transition-state theory on rev-vdW-DF2//r2SCAN+rVV10 predicts that the reaction HfCl4 → HfCl3* + Cl* at a full inhibitor layer of 1-hexyne (bound by BuCCH + OH* → C6H9* + H2O; 5.0 per nm²), less one molecule per cell, on OH-terminated amorphous HfO2 (6.7 OH nm⁻²) (1.19 nm² cell, gas at 10 Pa) (remark: not checked against measurements; from a constrained structure, not a true saddle; one patch of a glass that a learned potential made; the product can fall back, so it assumes a further step that takes 1 s; the top may be a constrained point on the way into the layer; with estimated vibrations) has a log10 of the net rate per site in s⁻¹, ignoring competing reactions (150 °C) of -2.4, a log10 of the net rate per site in s⁻¹, ignoring competing reactions (250 °C) of -4.4 and a log10 of the net rate per site in s⁻¹, ignoring competing reactions (350 °C) of -5.9. transition-state theory on optB88-vdW//r2SCAN+rVV10 predicts that the reaction C8H20NSi* + H2O → SiMe2(nBu)(NMe2) + OH* at a full inhibitor layer of butyl(dimethylamino)dimethylsilane (bound by SiMe2(nBu)(NMe2) → SiC8H20N* + ½ H2; 2.0 per nm²) on bare W(110) surface (1.48 nm² cell, gas at 10 Pa) (remark: r2SCAN+rVV10 missed its lab check on layers' densities and losses; a higher saddle may lie on the way; the loss may only thin the layer) has a log10 of the net rate per site in s⁻¹, ignoring competing reactions (150 °C) of -5.1, a log10 of the net rate per site in s⁻¹, ignoring competing reactions (250 °C) of -4.0, a log10 of the net rate per site in s⁻¹, ignoring competing reactions (350 °C) of -3.2 and a log10 of the net rate per site in s⁻¹, ignoring competing reactions (450 °C) of -2.6. transition-state theory on rev-vdW-DF2//r2SCAN+rVV10 gives the reaction Hf(NEtMe)4 → Hf(NEtMe)3* + NEtMe* (opening one of the surface's Si-O bonds; Hf(NEtMe)4 = tetrakis(ethylmethylamido)hafnium) on amorphous SiO2 surface with a Si-CH3 density of 4.1 nm⁻² (1.45 nm² cell, gas at 10 Pa) (remark: this method missed its lab check on sticking probabilities; a lower path may exist; may include the release of crowding strain; one patch of a glass that a learned potential made; the saddle covers only part of the step; the slab may have a lower form) a log10 of the net rate per site in s⁻¹, ignoring competing reactions (150 °C) of -21.0, a log10 of the net rate per site in s⁻¹, ignoring competing reactions (250 °C) of -18.5, a log10 of the net rate per site in s⁻¹, ignoring competing reactions (350 °C) of -16.9 and a log10 of the net rate per site in s⁻¹, ignoring competing reactions (450 °C) of -15.9. transition-state theory on r2SCAN+rVV10 predicts that the reaction MoO2Cl2 → MoO2Cl* + Cl* at a full inhibitor layer of methanesulfonic acid (bound by MeSO3H → CH3SO3* + ½ H2; 5.6 per nm²) on clean (100) surface of TiN (1.78 nm² cell, gas at 10 Pa) (remark: not checked against measurements; from a constrained structure, not a true saddle; its electronic state is in doubt; the final products' energy is unknown; with estimated vibrations) has a log10 of the net rate per site in s⁻¹, ignoring competing reactions (250 °C) of -45.6, a log10 of the net rate per site in s⁻¹, ignoring competing reactions (400 °C) of -35.9 and a log10 of the net rate per site in s⁻¹, ignoring competing reactions (550 °C) of -29.7. transition-state theory on rev-vdW-DF2//r2SCAN+rVV10 predicts that the reaction RuCpEt(CO)2 → Ru(C5H5)Et(CO)* + CO* (RuCpEt(CO)2 = dicarbonyl(cyclopentadienyl)(ethyl)ruthenium) at a full inhibitor layer of aniline (bound by aniline → C6H6N* + ½ H2; 5.4 per nm²), less one molecule per cell, on bare Cu(111) surface (1.48 nm² cell, gas at 10 Pa) (remark: not checked against measurements; a lower path may exist; a surface atom is drawn up, over an unknown barrier; from a constrained structure, not a true saddle; the final products' energy is unknown; the inhibitors move aside, over an unknown barrier; with estimated vibrations) has a log10 of the net rate per site in s⁻¹, ignoring competing reactions (150 °C) of -38.1, a log10 of the net rate per site in s⁻¹, ignoring competing reactions (250 °C) of -31.2 and a log10 of the net rate per site in s⁻¹, ignoring competing reactions (350 °C) of -26.4. transition-state theory on rev-vdW-DF2//r2SCAN+rVV10 predicts that the reaction Al(iBu)3 → C12H26Al* + H* (by C-H scission; Al(iBu)3 = triisobutylaluminium) at a full inhibitor layer of butanethiol (bound by BuSH → C4H9S* + ½ H2; 5.7 per nm²), less one molecule per cell, on bare Ru(0001) surface (1.57 nm² cell, gas at 10 Pa) (remark: not checked against measurements; an unconfirmed saddle; assumes that the H is carried off; with estimated vibrations) has a log10 of the net rate per site in s⁻¹, ignoring competing reactions (150 °C) of -4.0, a log10 of the net rate per site in s⁻¹, ignoring competing reactions (250 °C) of -3.7 and a log10 of the net rate per site in s⁻¹, ignoring competing reactions (350 °C) of -3.5.